Simulation summary

formula & theory & result \\
\hline
Fm-3m Co2MnSi(110) on top of I-42d ZnSnP2(110) & r²SCAN+rVV10 & shortest distance across 2.17 Å; interface dipole 0.359 eV \\
Pm-3m ScAl3(100) on top of P2_1/c ZrO2(111) & r²SCAN+rVV10 & shortest distance across 1.94 Å; interface dipole 0.0713 eV \\
P-3m1 PtTe2(0001) on top of Pbam Pb3O4(100), fit 2 & r²SCAN+rVV10 & shortest distance across 2.96 Å; interface dipole -0.298 eV \\
P4_2/mnm IrO2(100) on top of P-4m2 AlInP2(112) [zincblende (110)] & r²SCAN+rVV10 & shortest distance across 1.68 Å; interface dipole 0.962 eV \\
Fm-3m ScAs(100) on P42/mbc PdSe(001) & r²SCAN+rVV10 & shortest distance across 2.49 Å; interface dipole -0.550 eV \\
Pnma Co2Si(101) on top of Pnma Sr2Si(001) & r²SCAN+rVV10 & shortest distance across 2.20 Å; interface dipole 2.66 eV \\
P4/mbm YB4(100) on I-42d CaGeN2(110) & r²SCAN+rVV10 & shortest distance across 1.41 Å; interface dipole 0.358 eV \\
Pm-3m ScRh3(100) on top of Fm-3m KF(100) & r²SCAN+rVV10 & shortest distance across 2.27 Å; interface dipole 4.26 eV \\
Fm-3m Pt(111) on top of C2/m In2Ge2O7(110), fit 2 & r²SCAN+rVV10 & shortest distance across 2.07 Å; interface dipole 0.317 eV \\
P6_3/mmc MnSb(10-11) on top of P6_3mc CdS(10-10) & r²SCAN+rVV10 & shortest distance across 2.38 Å; interface dipole -1.21 eV \\
Im-3m Li(100) on P42/nmc ZrO2(001), fit 4 & r²SCAN+rVV10 & shortest distance across 1.80 Å; interface dipole -0.881 eV \\
Im-3m Nb(100) on top of Fd-3m Y2Ti2O7(100) & r²SCAN+rVV10 & shortest distance across 2.06 Å; interface dipole -0.876 eV \\
Im-3m K(110) on top of C2/c Bi2Se3O10(100) & r²SCAN+rVV10 & shortest distance across 2.62 Å; interface dipole -2.59 eV \\
P6_3/mmc Ru(0001) on top of R-3m NaN3(01-12) & r²SCAN+rVV10 & shortest distance across 2.26 Å; interface dipole 2.15 eV \\
P-62m Pd2Si(10-10) on top of P2_12_12 Pd7Se4(110) & r²SCAN+rVV10 & shortest distance across 2.32 Å \\
Fm-3m Au(111) on Pnnm In4Te3(010) & r²SCAN+rVV10 & shortest distance across 2.68 Å; interface dipole 0.876 eV \\